r2SCAN with semicore states run on amorphous InZnO_x (In/Zn = 1/3), O atom (bonded to 3 Zn at 1.87 to 1.91 Å), quenched, defect-free, sample ID 7 (remark: such values missed their lab check; a learned potential made the glass) finished: ¹⁷O quadrupole coupling constant (C_Q) = 4.29 MHz
DFT (r2SCAN) run on amorphous oxide with a metal composition of In:Ga:Zn = 1:4:1, O atom (bonded to 1 In, 1 Ga and 1 Zn; 3.45 Å from the defect) at interstitial H (charge +1; as a hydroxyl; nearest metals Ga at 2.4 Å, Ga at 2.4 Å, Ga at 2.7 Å, In at 3.1 Å and Ga at 3.1 Å) (remark: such values missed their lab check; a learned potential made the glass) finished: ¹⁷O quadrupole coupling constant (C_Q) = 4.97 MHz, EFG asymmetry parameter η = 0.87
DFT (r2SCAN) run on amorphous In-Ga-Zn oxide (In:Ga:Zn = 2:1:2), O atom (bonded to 1 Ga and 3 Zn; 3.43 Å from the defect) at an O vacancy (charge +2; the missing O was bonded to 1 In, 1 Ga and 2 Zn; nearest metals Ga at 2.1 Å, Zn at 2.4 Å, In at 2.6 Å, Zn at 2.8 Å and In at 3.1 Å) (remark: such values missed their lab check; a learned potential made the glass; includes a lasting rearrangement of the glass) finished: ¹⁷O quadrupole coupling constant (C_Q) = 1.59 MHz, EFG asymmetry parameter η = 0.66
r2SCAN with semicore states run on amorphous In-Ga-Zn oxide (In:Ga:Zn = 2:1:3), O atom (bonded to 2 In and 2 Zn at 2.06 to 2.16 Å), defect-free, quenched sample 4 (remark: such values missed their lab check; a learned potential made the glass) finished: ¹⁷O quadrupole coupling constant (C_Q) = 6.17 MHz
LAK on r2SCAN geometries run on amorphous InGaO_x (In/Ga = 1/1), O atom (bonded to 1 In and 2 Ga; 2.58 Å from the defect) at interstitial H (charge -1; as H on metal; nearest metals Ga at 1.7 Å, Ga at 2.0 Å, In at 3.1 Å, In at 3.1 Å and In at 3.3 Å) (remark: such values missed their lab check; a learned potential made the glass; usually not the lowest form at this charge) finished: ¹⁷O quadrupole coupling constant (C_Q) = 4.92 MHz
DFT (r2SCAN) run on amorphous GaZnO_x (Ga/Zn = 1/2), O atom (bonded to 1 Ga and 2 Zn; to 2 Ga and 2 Zn without the defect; 3.22 Å from the defect) at an O vacancy holding one H (charge -1; as H on metal; the missing O was bonded to 1 Ga and 2 Zn; nearest metals Zn at 1.3 Å, Zn at 2.0 Å, Ga at 2.7 Å, Ga at 3.2 Å and Ga at 3.4 Å) (remark: such values missed their lab check; a learned potential made the glass; metals trap two of the electrons, and in HSE06 such forms are almost never as stable as charge +1; the sign means little, as η is near 1) finished: ¹⁷O quadrupole coupling constant (C_Q) = 3.05 MHz, EFG asymmetry parameter η = 0.98
LAK on r2SCAN geometries run on amorphous oxide with a metal composition of In:Ga:Zn = 5:1:6, O atom (bonded to 2 In and 2 Zn; 3.46 Å from the defect) at an O vacancy holding one H (charge +1; as H on metal; the missing O was bonded to 1 In and 2 Zn; nearest metals Zn at 1.9 Å, Zn at 2.0 Å, In at 2.3 Å, Zn at 2.8 Å and Zn at 3.1 Å) (remark: such values missed their lab check; a learned potential made the glass; includes a lasting rearrangement of the glass) finished: ¹⁷O quadrupole coupling constant (C_Q) = -3.63 MHz
DFT (r2SCAN) run on amorphous GaZnO_x (Ga/Zn = 1/5), O atom (bonded to 2 Ga and 1 Zn; 2.43 Å from the defect) at interstitial H (charge -1; as a hydroxyl; nearest metals Ga at 2.4 Å, Zn at 2.4 Å, Zn at 2.8 Å, Zn at 3.0 Å and Zn at 3.1 Å) (remark: such values missed their lab check; a learned potential made the glass; metals trap two of the electrons, and in HSE06 such forms are almost never as stable as charge +1; includes a lasting rearrangement of the glass) finished: ¹⁷O quadrupole coupling constant (C_Q) = 5.18 MHz, EFG asymmetry parameter η = 0.46
DFT (r2SCAN) run on amorphous Ga-Zn oxide (Ga:Zn = 1:1), O atom (bonded to 1 Ga and 2 Zn; 3.01 Å from the defect) at an O vacancy (charge +2; the missing O was bonded to 2 Ga and 1 Zn; nearest metals Zn at 2.5 Å, Ga at 2.9 Å, Ga at 2.9 Å, Zn at 2.9 Å and Ga at 3.1 Å) (remark: such values missed their lab check; a learned potential made the glass; includes a lasting rearrangement of the glass) finished: ¹⁷O quadrupole coupling constant (C_Q) = 4.57 MHz, EFG asymmetry parameter η = 0.60
r2SCAN with semicore states run on amorphous InZnO_x (In/Zn = 2/1), O atom (bonded to 3 In at 2.07 to 2.20 Å), quenched, defect-free, sample ID 5 (remark: such values missed their lab check; a learned potential made the glass; the sign means little, as η is near 1) finished: ¹⁷O quadrupole coupling constant (C_Q) = -3.24 MHz
LAK on r2SCAN geometries run on amorphous InGaZnO4 of low density (4.75 g/cm³), O atom (bonded to 1 In and 2 Ga; 3.70 Å from the defect) at an O vacancy (charge +2; the missing O was bonded to 2 In and 1 Ga; nearest metals Ga at 2.1 Å, In at 2.3 Å, In at 3.2 Å, In at 3.2 Å and Zn at 4.0 Å) (remark: such values missed their lab check; a learned potential made the glass; includes a lasting rearrangement of the glass) finished: ¹⁷O quadrupole coupling constant (C_Q) = 3.00 MHz
LAK on r2SCAN geometries run on amorphous In-Ga-Zn oxide (In:Ga:Zn = 3:2:1), O atom (bonded to 1 In and 2 Ga; 2.79 Å from the defect) at interstitial H (charge -1; as H on metal; nearest metals Ga at 1.6 Å, Zn at 1.8 Å, Ga at 2.9 Å, Ga at 3.2 Å and In at 3.4 Å) (remark: such values missed their lab check; a learned potential made the glass; usually not the lowest form at this charge) finished: ¹⁷O quadrupole coupling constant (C_Q) = 5.96 MHz
HSE06 on r2SCAN geometries run on amorphous InGaO_x (In/Ga = 1/5), O atom (bonded to 1 In and 2 Ga; 3.64 Å from the defect) at an O vacancy holding two H (charge +2; as one H on metal and a hydroxyl; the missing O was bonded to 3 Ga; nearest metals Ga at 1.8 Å, Ga at 2.1 Å, Ga at 2.1 Å, Ga at 3.1 Å and Ga at 3.6 Å) (remark: such values missed their lab check; a learned potential made the glass) finished: ¹⁷O quadrupole coupling constant (C_Q) = 5.82 MHz
HSE06 on r2SCAN geometries run on amorphous oxide with a metal composition of In:Ga:Zn = 2:3:1, O atom (bonded to 2 In and 1 Ga; 2.88 Å from the defect) at an O vacancy holding two H (charge 0; as two H on metals; the missing O was bonded to 1 In and 2 Ga; nearest metals Ga at 2.0 Å, In at 2.1 Å, Ga at 2.5 Å, In at 3.0 Å and Ga at 3.4 Å) (remark: such values missed their lab check; a learned potential made the glass) finished: ¹⁷O quadrupole coupling constant (C_Q) = 5.35 MHz
DFT (r2SCAN) run on amorphous oxide with a metal composition of In:Ga:Zn = 10:1:1, O atom (bonded to 4 In; to 3 In and 1 Ga without the defect; 3.39 Å from the defect) at an O vacancy with one H 2.5 Å away (charge -1; as H on metal; the missing O was bonded to 3 In and 1 Ga; the metals nearest to the vacant site are Ga at 1.6 Å, In at 2.1 Å, In at 2.2 Å, In at 2.4 Å and In at 3.6 Å) (remark: such values missed their lab check; a learned potential made the glass; the structure isn't a minimum in HSE06; metals trap two of the electrons, and in HSE06 such forms are almost never as stable as charge +1) finished: ¹⁷O quadrupole coupling constant (C_Q) = -1.92 MHz, EFG asymmetry parameter η = 0.40
LAK on r2SCAN geometries run on amorphous InGaO_x (In/Ga = 2/1), O atom (bonded to 3 In and 1 Ga; 3.14 Å from the defect) at interstitial H (charge -1; as a hydroxyl; nearest metals In at 2.5 Å, Ga at 2.6 Å, In at 2.6 Å, In at 2.7 Å and In at 3.3 Å) (remark: such values missed their lab check; a learned potential made the glass; metals trap two of the electrons, and in HSE06 such forms are almost never as stable as charge +1) finished: ¹⁷O quadrupole coupling constant (C_Q) = -1.37 MHz
DFT (r2SCAN) run on amorphous oxide with a metal composition of In:Ga:Zn = 1:3:6, O atom (bonded to 1 In, 2 Ga and 1 Zn; 3.62 Å from the defect) at interstitial H (charge +1; as a hydroxyl; nearest metals Zn at 2.4 Å, Zn at 2.4 Å, Zn at 2.5 Å, In at 2.8 Å and Ga at 2.8 Å) (remark: such values missed their lab check; a learned potential made the glass; includes a lasting rearrangement of the glass) finished: ¹⁷O quadrupole coupling constant (C_Q) = 1.78 MHz, EFG asymmetry parameter η = 0.80
HSE06 on r2SCAN geometries run on amorphous GaZnO_x (Ga/Zn = 2/1), O atom (bonded to 2 Ga and 1 Zn; 2.18 Å from the defect) at interstitial H (charge -1; as a hydroxyl; nearest metals Ga at 2.4 Å, Zn at 2.5 Å, Zn at 2.7 Å, Ga at 3.2 Å and Ga at 3.2 Å) (remark: such values missed their lab check; a learned potential made the glass; metals trap two of the electrons) finished: ¹⁷O quadrupole coupling constant (C_Q) = 4.33 MHz
DFT (r2SCAN) run on amorphous In-Ga-Zn oxide (In:Ga:Zn = 1:3:2), O atom (bonded to 1 In, 1 Ga and 1 Zn; 3.02 Å from the defect) at an O vacancy with one H 2.5 Å away (charge -1; as H on metal; the missing O was bonded to 2 In, 1 Ga and 1 Zn; the metals nearest to the vacant site are In at 1.8 Å, In at 1.9 Å, Ga at 2.3 Å, Zn at 2.5 Å and Zn at 3.7 Å) (remark: such values missed their lab check; a learned potential made the glass; metals trap two of the electrons, and in HSE06 such forms are almost never as stable as charge +1) finished: ¹⁷O quadrupole coupling constant (C_Q) = 5.45 MHz, EFG asymmetry parameter η = 0.14
LAK on r2SCAN geometries run on amorphous InGaO_x (In/Ga = 1/2), O atom (bonded to 1 In and 2 Ga at 1.85 to 2.08 Å), quenched, defect-free, sample ID 5 (remark: such values missed their lab check; a learned potential made the glass) finished: ¹⁷O quadrupole coupling constant (C_Q) = 4.47 MHz
DFT (r2SCAN) run on amorphous GaZnO_x (Ga/Zn = 5/1), O atom (bonded to 3 Ga; to 4 Ga without the defect; 2.77 Å from the defect) at an O vacancy (charge +2; the missing O was bonded to 3 Ga; nearest metals Ga at 2.6 Å, Ga at 2.7 Å, Ga at 2.8 Å, Ga at 3.0 Å and Ga at 3.4 Å) (remark: such values missed their lab check; a learned potential made the glass) finished: ¹⁷O quadrupole coupling constant (C_Q) = 4.36 MHz, EFG asymmetry parameter η = 0.33
DFT (r2SCAN) run on amorphous oxide with a metal composition of In:Ga:Zn = 1:1:4, O atom (bonded to 2 In and 2 Zn; 3.14 Å from the defect) at an O vacancy (charge 0; the missing O was bonded to 1 In and 3 Zn; nearest metals Zn at 1.5 Å, Zn at 1.6 Å, Zn at 1.6 Å, In at 2.4 Å and Zn at 3.6 Å) (remark: such values missed their lab check; a learned potential made the glass) finished: ¹⁷O quadrupole coupling constant (C_Q) = -1.42 MHz, EFG asymmetry parameter η = 0.62
r2SCAN with semicore states run on amorphous oxide with a metal composition of In:Ga:Zn = 1:2:1, O atom (bonded to 1 In, 1 Ga and 1 Zn at 1.83 to 2.08 Å), quenched, defect-free, sample ID 6 (remark: such values missed their lab check; a learned potential made the glass) finished: ¹⁷O quadrupole coupling constant (C_Q) = 6.19 MHz
LAK on r2SCAN geometries run on amorphous InZnO_x (In/Zn = 1/1), O atom (bonded to 3 In and 1 Zn; 3.64 Å from the defect) at an O vacancy with one H 4.2 Å away (charge +1; as H on metal; the missing O was bonded to 3 In and 1 Zn; the metals nearest to the vacant site are In at 2.0 Å, In at 2.3 Å, In at 2.5 Å, Zn at 2.6 Å and Zn at 2.6 Å) (remark: such values missed their lab check; a learned potential made the glass) finished: ¹⁷O quadrupole coupling constant (C_Q) = 1.83 MHz